DFT results

Formula & Case & Theory & Result \\
\hline
o-Hf0.5Zr0.5O2 (Pca2₁, polar) & (111) film, +2% biaxial strain, one Hf16Zr16O64 SQS & r2SCAN+rVV10 & effective coordination number around Hf 6.7; average bond length lav of Hf 2.143 Å; effective coordination number around Zr 6.6; average bond length lav of Zr 2.154 Å; effective coordination number around O 3.4; average bond length lav of O 2.148 Å \\
t-phase HfO2 (space group P42/nmc) & epitaxial constraint: polar phase (101), biaxial strain -2%, orientation chosen by lowest energy for this phase & r2SCAN+rVV10 & effective coordination number around Hf 6.6; average bond length lav of Hf 2.124 Å; effective coordination number around O 3.3; average bond length lav of O 2.124 Å \\